DFT results

When K3Po2 in C2/c is calculated with r2SCAN+rVV10, the nearest-neighbour bond length d(K–Po) is 3.54 Å.
We ran r2SCAN shifted to the HSE06 gap on Bi2F8Zn in C2/m and found that its direct absorption onset at α = 1 μm⁻¹ is 6.31 eV, its theoretical absorption onset energy minus bandgap is 0.25 eV, its direct absorption onset at α = 10 μm⁻¹ is 6.63 eV, its α_direct at λ = 589 nm is 0.00 per μm and its photovoltaic efficiency limit of a 0.5 μm film from direct optical transitions is 0.0 %.